Relaxed structures from a DFT study of these cases:
- a Ga vacancy with added 2 H near the interface of SiO2 on the polar faces of GaN
- a Ga vacancy near the interface of SiO2 on the polar faces of GaN

They can include metastable forms and reference structures, such as a clean host or a free molecule. Learned potentials proposed many of the starting structures, and made any amorphous part.

A periodic cell (Ga78H8N75O73Si33, net moment 1 μB), relaxed in r2SCAN:
267
Lattice="11.4786 0 0 -0.4415 11.4701 0 0.483 -0.349 25.1699" pbc="T T T"
N 2.289 8.859 0.425
N 8.447 7.212 0.503
N 4.582 11.122 0.596
N 9.368 4.191 0.691
N 6.237 4.89 0.737
N 3.209 5.743 0.706
N 0.102 6.489 0.703
N 5.399 8.02 0.678
N 1.873 0.472 0.837
N 0.995 3.478 0.839
N 10.695 9.572 0.816
N 7.71 10.363 0.835
N 10.301 1.198 0.898
N 7.186 1.935 0.888
N 4.097 2.734 0.954
Ga 1.864 7.071 1.248
Ga 10.241 7.745 1.245
Ga 4.059 9.357 1.205
Ga 3.704 0.894 1.335
Ga 8.003 5.441 1.257
Ga 7.187 8.557 1.316
Ga 1.013 10.101 1.306
Ga 6.748 0.123 1.374
Ga 8.964 2.441 1.43
Ga 2.748 4.005 1.424
Ga 11.108 4.749 1.353
Ga 4.984 6.21 1.36
Ga 0.55 1.714 1.493
Ga 5.866 3.194 1.514
Ga 9.442 10.899 1.486
N 8.047 5.504 3.246
N 1.878 7.055 3.231
N 10.235 7.785 3.235
N 4.073 9.328 3.21
N 6.739 0.131 3.334
N 3.66 0.904 3.317
N 11.13 4.732 3.312
N 4.97 6.263 3.303
N 7.175 8.545 3.272
N 1.001 10.083 3.267
N 0.567 1.687 3.413
N 8.936 2.447 3.383
N 5.853 3.197 3.428
N 2.749 3.984 3.357
N 9.402 10.855 3.41
Ga 3.192 5.778 3.926
Ga 0.102 6.531 3.897
Ga 8.494 7.267 3.927
Ga 5.397 8.059 3.9
Ga 2.322 8.823 3.908
Ga 10.724 9.549 3.94
Ga 4.528 11.097 3.939
Ga 1.896 0.387 3.957
Ga 10.273 1.179 4.02
Ga 7.176 1.909 4.005
Ga 4.067 2.691 3.995
Ga 0.983 3.483 3.992
Ga 9.36 4.248 3.96
Ga 6.305 5.002 3.963
Ga 7.62 10.326 3.961
N 1.88 0.388 5.912
N 7.159 1.921 5.943
N 4.063 2.705 5.948
N 0.982 3.468 5.924
N 9.355 4.25 5.912
N 6.297 5.005 5.909
N 3.203 5.769 5.871
N 0.109 6.527 5.871
N 8.49 7.28 5.892
N 5.405 8.059 5.888
N 2.318 8.833 5.867
N 10.727 9.562 5.893
N 7.617 10.327 5.918
N 4.53 11.108 5.901
N 10.27 1.168 5.967
Ga 8.925 2.456 6.54
Ga 11.133 4.736 6.53
Ga 4.964 6.276 6.513
Ga 1.889 7.044 6.497
Ga 10.256 7.795 6.536
Ga 7.172 8.549 6.542
Ga 4.077 9.331 6.505
Ga 9.397 10.824 6.545
Ga 6.739 0.132 6.565
Ga 3.636 0.905 6.552
Ga 0.579 1.678 6.565
Ga 5.845 3.225 6.557
Ga 2.734 4.003 6.556
Ga 8.039 5.515 6.594
Ga 0.993 10.089 6.568
N 4.92 6.055 8.444
N 1.917 7.048 8.426
N 6.751 0.134 8.523
N 3.63 0.909 8.504
N 0.594 1.669 8.521
N 8.911 2.452 8.467
N 5.837 3.231 8.507
N 2.698 4.009 8.499
N 11.129 4.715 8.473
N 10.259 7.799 8.49
N 7.274 8.57 8.505
N 4.013 9.395 8.463
N 0.988 10.102 8.544
N 9.418 10.812 8.494
N 8.026 5.512 8.561
H 4.663 8.692 8.813
H 6.399 8.269 8.933
Ga 10.259 1.171 9.024
Ga 0.148 6.518 9.006
Ga 7.158 1.945 9.144
Ga 4.038 2.736 9.075
Ga 9.366 4.216 9.139
Ga 4.535 11.159 9.149
Ga 1.894 0.401 9.233
Ga 0.958 3.456 9.198
Ga 3.17 5.774 9.216
Ga 8.534 7.265 9.233
Ga 2.276 8.796 9.156
Ga 10.729 9.548 9.217
Ga 7.67 10.362 9.197
Ga 6.285 4.98 9.29
N 10.225 1.175 10.9
N 0.226 6.52 10.869
N 3.982 2.755 10.958
N 7.121 1.946 11.089
N 9.353 4.204 11.073
N 3.227 5.762 11.125
N 2.382 8.798 11.077
N 7.737 10.356 11.128
N 4.53 11.133 11.107
N 0.893 3.424 11.214
N 8.516 7.267 11.195
N 1.924 0.405 11.284
N 6.218 4.948 11.275
N 10.794 9.487 11.255
N 5.494 8.04 11.461
Ga 4.171 9.286 11.498
Ga 11.104 4.842 11.612
Ga 6.791 0.142 11.712
Ga 3.749 1.034 11.742
Ga 0.425 1.566 11.719
Ga 8.917 2.413 11.674
Ga 5.717 3.115 11.744
Ga 10.353 7.595 11.688
Ga 9.531 10.898 11.7
Ga 2.714 3.997 11.812
Ga 8.017 5.45 11.79
Ga 1.899 7.007 11.794
Ga 7.248 8.605 11.943
Ga 1.112 10.027 11.916
Ga 4.925 6.292 12.011
O 10.643 6.04 13.066
O 10.96 0.337 13.197
O 4.889 2.041 13.214
H 2.696 3.924 13.335
H 1.67 6.954 13.301
O 8.962 2.026 13.444
O 6.675 -0.16 13.458
O 8.198 5.3 13.578
O 7.542 8.983 13.717
O 1.49 9.767 13.662
O 4.782 6.226 13.848
Si 9.837 0.958 14.272
Si 9.619 5.584 14.259
Si 7.115 10.376 14.428
Si 4.976 2.428 14.818
O 8.508 11.177 14.804
O 6.094 3.621 14.877
O 3.207 8.071 14.883
Si 2.413 9.481 14.938
O 10.16 4.266 14.995
O 3.562 10.64 14.967
Si 3.931 6.646 15.148
O 3.533 2.94 15.334
O 9.636 6.84 15.281
O 2.774 5.509 15.398
O 10.605 1.697 15.484
O 0.997 3.496 15.718
O 6.123 10.242 15.721
O 5.437 1.199 15.751
Si 10.908 3.216 15.964
Si 2.504 4.021 15.964
O 7.382 5.846 16.037
Si 4.755 11.077 15.982
Si 6.796 4.315 16.167
O 1.555 9.533 16.298
Si 8.531 6.949 16.444
O 4.787 6.789 16.562
O 7.924 3.302 16.72
O 8.196 8.525 16.67
O 10.516 9.868 16.857
O 5.636 4.441 17.3
O 10.365 3.355 17.502
Si 0.511 9.578 17.502
Si 9.037 9.652 17.494
O 4.245 10.802 17.493
O 2.659 4.063 17.551
O 8.13 10.978 17.693
Si 5.282 5.929 17.866
O 9.129 6.467 17.87
Si 8.832 3.206 18.067
O 0.528 8.157 18.303
O 0.934 10.781 18.525
O 6.614 6.428 18.695
O 8.581 1.822 18.846
Si 2.763 4.854 18.937
O 4.08 5.805 18.936
Si 4.888 -0.178 19.022
Si 8.022 0.316 19.003
O 9.389 9.19 19.015
O 8.367 4.365 19.112
Si 8.148 5.974 19.068
O 6.432 0.272 19.152
O 1.472 5.795 19.197
O 4.003 1.161 19.281
Si 1.003 7.292 19.591
Si 1.207 -0.143 20.049
O 2.908 3.662 19.998
O 4.037 10.046 20.006
O 2.278 8.044 20.24
O 1.65 1.399 20.268
Si 3.13 2.096 20.289
O 8.159 11.073 20.349
Si 9.446 10.102 20.361
O 8.61 6.632 20.461
O 10.707 11.104 20.472
O 11.248 7.124 20.654
Si 2.879 9.377 20.936
O 1.691 10.468 21.054
Si 9.787 7.365 21.298
O 9.507 8.953 21.483
O 3.955 2.18 21.674
O 5.353 0.031 22.324
O 3.248 8.936 22.466
Si 4.834 1.466 22.802
O 9.671 6.753 22.824
O 5.733 8.956 23.395
O 4.913 4.464 23.498
O 11.059 4.58 23.529
O 2.319 5.043 23.549
O 1.118 7.646 23.494
O 6.046 2.231 23.571
O 9.767 2.224 23.609
O 8.358 4.414 23.621
O 6.973 6.561 23.645
O 1.115 1.194 23.718
O 7.784 -0.246 23.796
O 4.275 6.906 23.788
O 8.318 8.636 23.82
Si 2.281 8.704 23.766
Ga 5.598 10.694 23.771
O 9.91 10.653 23.818
O 3.699 1.019 23.946
Ga 0.751 5.898 23.909
Si 8.528 7.051 23.931
O 1.625 10.199 23.864
Si 9.784 3.765 24.034
Ga 6.599 4.001 23.955
Ga 10.851 0.895 24.092
Si 3.77 5.38 24.077
Si 5.733 7.555 24.075
Si 2.302 0.278 24.246
Si 8.442 10.17 24.233
H 7.64 1.555 25.031
H 1.485 3.075 24.985
H 11.121 9.345 24.969
H 4.662 2.412 25.109

A periodic cell (Ga78H8N75O73Si33, net moment 1 μB), relaxed in r2SCAN:
267
Lattice="11.4786 0 0 -0.4415 11.4701 0 0.483 -0.349 25.1699" pbc="T T T"
N 2.296 8.856 0.425
N 8.454 7.21 0.502
N 4.588 11.12 0.592
N 9.375 4.189 0.689
N 6.243 4.888 0.735
N 3.216 5.74 0.706
N 0.11 6.487 0.705
N 5.405 8.018 0.675
N 1.882 0.468 0.839
N 1.001 3.475 0.839
N 10.704 9.57 0.815
N 7.716 10.362 0.834
N 10.308 1.196 0.897
N 7.192 1.933 0.886
N 4.103 2.728 0.955
Ga 10.248 7.743 1.244
Ga 4.066 9.355 1.207
Ga 3.712 0.888 1.343
Ga 8.009 5.439 1.255
Ga 1.872 7.07 1.254
Ga 7.192 8.556 1.315
Ga 1.023 10.096 1.312
Ga 6.751 0.121 1.375
Ga 8.971 2.438 1.429
Ga 2.755 4.001 1.424
Ga 11.115 4.746 1.354
Ga 4.991 6.209 1.36
Ga 0.557 1.71 1.494
Ga 5.873 3.191 1.512
Ga 9.45 10.896 1.484
N 8.053 5.498 3.243
N 1.887 7.053 3.236
N 10.243 7.782 3.233
N 4.082 9.324 3.205
N 6.743 0.128 3.332
N 3.671 0.894 3.322
N 11.138 4.728 3.312
N 4.978 6.26 3.302
N 7.181 8.542 3.267
N 1.014 10.075 3.273
N 0.575 1.682 3.414
N 8.944 2.442 3.382
N 5.86 3.193 3.425
N 2.756 3.978 3.356
N 9.412 10.851 3.407
Ga 3.201 5.773 3.926
Ga 0.111 6.529 3.895
Ga 8.499 7.264 3.92
Ga 5.401 8.058 3.907
Ga 2.343 8.821 3.926
Ga 10.734 9.545 3.941
Ga 1.905 0.38 3.959
Ga 10.28 1.174 4.019
Ga 7.182 1.904 4.002
Ga 4.075 2.683 3.993
Ga 0.991 3.478 3.99
Ga 9.367 4.245 3.957
Ga 6.31 4.998 3.962
Ga 7.628 10.324 3.954
Ga 4.536 11.082 3.956
N 1.889 0.38 5.913
N 7.168 1.919 5.94
N 4.07 2.696 5.945
N 0.988 3.462 5.923
N 9.362 4.247 5.911
N 6.302 4.998 5.909
N 3.211 5.758 5.871
N 0.115 6.524 5.87
N 8.497 7.274 5.883
N 5.412 8.05 5.881
N 2.346 8.827 5.883
N 10.737 9.557 5.896
N 7.628 10.33 5.906
N 4.542 11.09 5.913
N 10.277 1.163 5.967
Ga 8.932 2.453 6.534
Ga 5.851 3.217 6.55
Ga 2.741 3.993 6.548
Ga 11.14 4.733 6.525
Ga 4.97 6.264 6.509
Ga 1.899 7.041 6.491
Ga 10.258 7.791 6.53
Ga 7.167 8.549 6.526
Ga 9.403 10.818 6.542
Ga 6.747 0.129 6.559
Ga 3.649 0.89 6.55
Ga 0.588 1.67 6.559
Ga 8.044 5.512 6.584
Ga 4.109 9.312 6.62
Ga 1.012 10.076 6.568
N 1.917 7.04 8.421
N 6.763 0.151 8.518
N 3.638 0.92 8.501
N 0.601 1.666 8.518
N 8.915 2.455 8.464
N 5.838 3.241 8.503
N 2.71 4.013 8.494
N 11.134 4.713 8.472
N 4.957 6.203 8.473
N 10.25 7.794 8.492
N 7.374 8.612 8.456
N 4.09 9.352 8.538
N 0.994 10.089 8.545
N 9.427 10.815 8.497
N 8.025 5.506 8.559
H 5.109 7.186 8.717
Ga 10.265 1.177 9.014
Ga 0.157 6.517 8.998
Ga 7.155 1.952 9.13
Ga 4.043 2.73 9.061
Ga 9.37 4.216 9.129
Ga 2.356 8.799 9.11
Ga 4.539 11.109 9.092
Ga 1.908 0.388 9.21
Ga 0.971 3.455 9.178
Ga 6.268 4.986 9.249
Ga 3.184 5.77 9.18
Ga 8.509 7.259 9.226
Ga 10.739 9.542 9.206
Ga 7.658 10.373 9.185
H 5.659 7.913 10.434
N 10.236 1.182 10.894
N 3.987 2.755 10.949
N 0.232 6.513 10.864
N 7.13 1.95 11.082
N 9.357 4.205 11.07
N 3.24 5.765 11.105
N 2.373 8.785 11.07
N 7.744 10.361 11.133
N 4.548 11.151 11.092
N 0.903 3.427 11.207
N 8.515 7.265 11.198
N 1.93 0.398 11.277
N 6.217 4.951 11.264
N 10.795 9.482 11.252
N 5.525 8.028 11.444
Ga 4.133 9.335 11.361
Ga 11.108 4.838 11.605
Ga 6.796 0.154 11.71
Ga 3.75 1.033 11.721
Ga 0.441 1.569 11.697
Ga 8.924 2.412 11.668
Ga 5.721 3.105 11.728
Ga 10.366 7.591 11.676
Ga 9.548 10.908 11.687
Ga 2.718 3.991 11.793
Ga 8.021 5.44 11.783
Ga 1.903 7.001 11.782
Ga 1.11 10.024 11.909
Ga 4.905 6.211 12.036
Ga 7.34 8.632 11.972
O 10.638 6.041 13.06
O 10.953 0.325 13.195
O 4.896 2.047 13.208
H 2.731 3.961 13.319
H 1.692 6.931 13.291
O 8.95 2.011 13.437
O 6.661 -0.173 13.452
O 8.189 5.307 13.573
O 1.477 9.761 13.657
O 4.803 6.318 13.85
O 7.478 8.958 13.75
Si 9.831 0.948 14.265
Si 9.613 5.585 14.253
Si 7.092 10.381 14.441
Si 4.969 2.434 14.81
O 8.498 11.165 14.796
O 6.074 3.641 14.876
O 3.184 8.084 14.911
Si 2.394 9.498 14.941
O 10.151 4.263 14.983
O 3.547 10.654 14.963
Si 3.925 6.67 15.161
O 3.518 2.933 15.321
O 9.627 6.841 15.276
O 2.792 5.504 15.367
O 10.601 1.694 15.472
O 5.433 1.21 15.747
O 0.99 3.508 15.712
O 6.102 10.253 15.732
Si 10.901 3.215 15.954
Si 2.502 4.024 15.953
O 7.372 5.852 16.034
Si 4.733 11.091 15.985
Si 6.786 4.322 16.167
O 1.535 9.564 16.298
Si 8.523 6.953 16.441
O 4.778 6.793 16.574
O 7.914 3.304 16.71
O 8.187 8.528 16.664
O 10.5 9.88 16.859
O 5.631 4.446 17.305
O 10.356 3.351 17.491
O 2.665 4.081 17.537
Si 0.497 9.598 17.507
Si 9.022 9.656 17.495
O 4.221 10.816 17.492
O 8.11 10.979 17.689
Si 5.276 5.93 17.878
O 9.123 6.471 17.866
Si 8.823 3.205 18.059
O 0.523 8.174 18.303
O 0.917 10.802 18.528
O 6.611 6.432 18.698
O 8.569 1.822 18.837
Si 2.753 4.858 18.933
O 4.076 5.801 18.947
Si 4.869 -0.168 19.023
Si 8.005 0.318 19.001
O 9.373 9.194 19.014
O 6.414 0.279 19.148
O 8.363 4.367 19.102
Si 8.146 5.976 19.066
O 1.461 5.803 19.175
O 3.986 1.172 19.277
Si 0.999 7.299 19.585
O 2.877 3.661 19.99
O 4.017 10.058 20.005
Si 1.191 -0.142 20.061
O 2.284 8.035 20.232
O 1.646 1.393 20.298
Si 3.12 2.101 20.298
O 8.14 11.073 20.345
Si 9.43 10.105 20.362
O 8.612 6.631 20.458
O 10.686 11.113 20.471
O 11.246 7.131 20.648
Si 2.868 9.371 20.936
O 1.663 10.443 21.053
Si 9.786 7.367 21.298
O 9.5 8.954 21.48
O 3.966 2.193 21.668
O 5.353 0.034 22.322
O 3.247 8.931 22.461
Si 4.838 1.47 22.8
O 9.674 6.754 22.821
O 5.735 8.955 23.39
O 4.919 4.464 23.496
O 11.064 4.583 23.528
O 2.326 5.04 23.547
O 1.122 7.645 23.494
O 6.052 2.232 23.568
O 9.776 2.224 23.605
O 8.364 4.413 23.619
O 6.977 6.56 23.642
O 1.121 1.19 23.719
O 7.788 -0.249 23.79
O 4.278 6.906 23.787
O 8.321 8.634 23.819
Si 2.287 8.701 23.769
Ga 5.601 10.693 23.769
O 9.913 10.651 23.814
O 3.7 1.026 23.941
Ga 0.76 5.896 23.913
Si 8.531 7.049 23.931
O 1.636 10.199 23.863
Si 9.791 3.764 24.034
Ga 6.605 4.002 23.956
Ga 10.856 0.893 24.093
Si 3.776 5.379 24.078
Si 5.737 7.556 24.073
Si 2.309 0.277 24.248
Si 8.446 10.169 24.232
H 7.647 1.552 25.029
H 1.491 3.07 24.985
H 11.134 9.342 24.969
H 4.666 2.402 25.11

A periodic cell (Ga78H8N75O73Si33, net moment 1 μB), relaxed in r2SCAN:
267
Lattice="11.4786 0 0 -0.4415 11.4701 0 0.483 -0.349 25.1699" pbc="T T T"
N 2.293 8.86 0.425
N 8.45 7.214 0.504
N 4.586 11.125 0.594
N 9.371 4.194 0.692
N 6.24 4.893 0.737
N 3.213 5.745 0.707
N 0.106 6.492 0.704
N 5.403 8.022 0.678
N 1.877 0.474 0.836
N 0.998 3.48 0.839
N 10.699 9.574 0.815
N 7.714 10.365 0.834
N 10.305 1.201 0.897
N 7.189 1.939 0.887
N 4.1 2.736 0.955
Ga 1.868 7.072 1.25
Ga 10.244 7.747 1.245
Ga 4.063 9.359 1.204
Ga 3.707 0.896 1.335
Ga 8.005 5.444 1.26
Ga 7.19 8.56 1.316
Ga 1.018 10.102 1.305
Ga 6.752 0.126 1.371
Ga 8.968 2.443 1.429
Ga 2.751 4.007 1.426
Ga 11.111 4.752 1.353
Ga 4.987 6.213 1.362
Ga 0.554 1.715 1.492
Ga 5.87 3.197 1.516
Ga 9.447 10.901 1.485
N 8.047 5.506 3.249
N 1.882 7.054 3.233
N 10.238 7.786 3.236
N 4.078 9.329 3.208
N 6.744 0.135 3.33
N 3.664 0.904 3.317
N 11.133 4.733 3.312
N 4.973 6.265 3.306
N 7.178 8.548 3.272
N 1.006 10.083 3.267
N 0.572 1.688 3.412
N 8.941 2.449 3.382
N 5.856 3.201 3.43
N 2.752 3.986 3.359
N 9.408 10.857 3.408
Ga 3.198 5.779 3.933
Ga 0.105 6.532 3.897
Ga 8.496 7.27 3.928
Ga 5.4 8.06 3.902
Ga 2.328 8.823 3.907
Ga 10.729 9.55 3.939
Ga 4.534 11.098 3.935
Ga 1.901 0.387 3.956
Ga 10.277 1.181 4.019
Ga 7.18 1.912 4.004
Ga 4.071 2.69 3.994
Ga 0.986 3.484 3.991
Ga 9.363 4.251 3.96
Ga 6.305 5.005 3.971
Ga 7.625 10.33 3.958
N 1.886 0.385 5.912
N 7.163 1.925 5.941
N 4.066 2.702 5.946
N 0.983 3.468 5.923
N 9.355 4.254 5.912
N 6.292 5.01 5.92
N 3.21 5.766 5.88
N 0.11 6.528 5.871
N 8.49 7.284 5.893
N 5.411 8.057 5.889
N 2.326 8.828 5.865
N 10.734 9.562 5.893
N 7.625 10.334 5.913
N 4.539 11.109 5.896
N 10.275 1.171 5.965
Ga 3.643 0.9 6.55
Ga 8.929 2.459 6.538
Ga 11.134 4.736 6.529
Ga 4.963 6.275 6.537
Ga 1.891 7.041 6.496
Ga 10.257 7.797 6.536
Ga 7.176 8.559 6.539
Ga 4.091 9.326 6.51
Ga 9.406 10.828 6.542
Ga 6.746 0.137 6.562
Ga 0.585 1.676 6.563
Ga 5.847 3.223 6.557
Ga 2.735 3.997 6.553
Ga 8.038 5.518 6.594
Ga 1.003 10.085 6.567
N 1.914 7.036 8.425
N 3.949 9.479 8.437
N 6.765 0.145 8.52
N 3.634 0.911 8.502
N 0.601 1.665 8.52
N 8.915 2.457 8.466
N 5.837 3.234 8.505
N 2.699 3.999 8.495
N 11.129 4.714 8.473
N 4.936 6.181 8.496
N 10.246 7.799 8.492
N 7.269 8.602 8.501
N 0.997 10.093 8.544
N 9.436 10.82 8.491
N 8.015 5.517 8.56
H 5.099 7.102 8.903
H 6.356 8.407 8.912
Ga 10.267 1.179 9.023
Ga 0.141 6.519 9.004
Ga 7.16 1.956 9.141
Ga 4.042 2.736 9.075
Ga 9.363 4.223 9.136
Ga 1.902 0.394 9.232
Ga 0.961 3.452 9.194
Ga 3.164 5.748 9.204
Ga 8.51 7.274 9.232
Ga 2.293 8.775 9.161
Ga 10.733 9.543 9.218
Ga 7.689 10.383 9.193
Ga 4.557 11.17 9.154
Ga 6.266 4.976 9.274
N 10.23 1.177 10.899
N 0.225 6.52 10.867
N 3.984 2.753 10.957
N 7.124 1.949 11.087
N 9.353 4.206 11.071
N 3.228 5.756 11.116
N 2.384 8.791 11.079
N 7.743 10.361 11.126
N 4.539 11.137 11.107
N 0.895 3.424 11.212
N 8.513 7.269 11.193
N 1.929 0.401 11.284
N 6.214 4.948 11.266
N 10.797 9.486 11.253
N 5.499 8.037 11.457
Ga 4.177 9.285 11.459
Ga 11.104 4.841 11.61
Ga 6.798 0.147 11.714
Ga 3.754 1.033 11.744
Ga 0.431 1.565 11.716
Ga 8.921 2.415 11.673
Ga 5.719 3.115 11.741
Ga 10.352 7.594 11.684
Ga 9.537 10.9 11.7
Ga 2.716 3.995 11.81
Ga 8.013 5.451 11.784
Ga 1.901 7 11.793
Ga 7.253 8.61 11.937
Ga 1.116 10.023 11.915
Ga 4.922 6.285 12.005
O 10.64 6.039 13.063
O 10.962 0.335 13.197
O 4.888 2.038 13.213
H 2.701 3.924 13.334
H 1.675 6.937 13.299
O 8.963 2.022 13.442
O 6.681 -0.153 13.459
O 8.194 5.298 13.572
O 7.535 8.983 13.713
O 1.484 9.76 13.662
O 4.785 6.237 13.842
Si 9.837 0.955 14.271
Si 9.615 5.582 14.255
Si 7.114 10.377 14.427
Si 4.974 2.424 14.817
O 8.511 11.173 14.804
O 6.089 3.62 14.876
O 3.202 8.069 14.887
Si 2.41 9.479 14.937
O 10.156 4.263 14.992
O 3.559 10.638 14.964
Si 3.931 6.646 15.146
O 3.529 2.933 15.332
O 9.632 6.838 15.277
O 2.778 5.504 15.387
O 10.605 1.695 15.483
O 5.436 1.197 15.75
O 0.995 3.497 15.714
O 6.12 10.24 15.719
Si 10.906 3.216 15.961
Si 2.503 4.019 15.959
O 7.379 5.843 16.035
Si 4.752 11.074 15.979
Si 6.793 4.312 16.166
O 1.552 9.535 16.297
Si 8.528 6.947 16.441
O 4.785 6.784 16.561
O 7.922 3.299 16.716
O 8.194 8.524 16.666
O 10.513 9.868 16.858
O 5.635 4.438 17.3
O 10.363 3.353 17.499
O 2.659 4.067 17.546
Si 0.51 9.582 17.502
Si 9.033 9.65 17.492
O 4.243 10.799 17.491
O 8.125 10.976 17.691
Si 5.28 5.926 17.866
O 9.127 6.466 17.867
Si 8.83 3.204 18.065
O 0.529 8.163 18.307
O 0.932 10.788 18.521
O 6.613 6.426 18.695
O 8.579 1.82 18.843
Si 2.76 4.853 18.934
O 4.08 5.801 18.937
Si 4.884 -0.178 19.019
Si 8.018 0.314 19.001
O 9.382 9.187 19.013
O 8.366 4.364 19.109
Si 8.148 5.972 19.066
O 6.428 0.271 19.15
O 1.469 5.794 19.19
O 3.999 1.162 19.276
Si 1.004 7.291 19.591
Si 1.203 -0.146 20.05
O 2.897 3.658 19.993
O 4.03 10.049 20.005
O 2.285 8.033 20.24
O 1.653 1.392 20.28
Si 3.13 2.095 20.289
O 8.153 11.071 20.347
Si 9.441 10.1 20.358
O 8.612 6.63 20.459
O 10.7 11.105 20.465
O 11.25 7.123 20.654
Si 2.876 9.371 20.935
O 1.678 10.451 21.051
Si 9.788 7.364 21.297
O 9.507 8.952 21.481
O 3.965 2.185 21.668
O 5.354 0.033 22.323
O 3.25 8.936 22.465
Si 4.838 1.47 22.8
O 9.673 6.753 22.823
O 5.736 8.957 23.395
O 4.915 4.464 23.5
O 11.063 4.583 23.531
O 1.119 7.649 23.495
O 6.051 2.233 23.57
O 9.769 2.227 23.61
O 8.361 4.417 23.622
O 2.322 5.045 23.55
O 6.976 6.562 23.645
O 1.118 1.196 23.717
O 7.787 -0.245 23.796
O 4.278 6.907 23.788
O 8.322 8.637 23.82
Si 2.284 8.706 23.767
Ga 5.601 10.695 23.77
O 9.912 10.655 23.816
O 3.701 1.026 23.943
Ga 0.754 5.9 23.91
Si 8.531 7.051 23.931
O 1.631 10.202 23.863
Si 9.787 3.767 24.036
Ga 6.602 4.004 23.956
Ga 10.853 0.897 24.091
Si 3.773 5.382 24.078
Si 5.736 7.557 24.075
Si 2.306 0.281 24.245
Si 8.445 10.171 24.232
H 7.643 1.561 25.03
H 1.49 3.078 24.985
H 11.126 9.345 24.968
H 4.664 2.414 25.11
